Calculated properties

1. HfZrCN (P3m1), (11-20) face, film thickness 9.6 Å: DFT-PBE work function φ 3.55 eV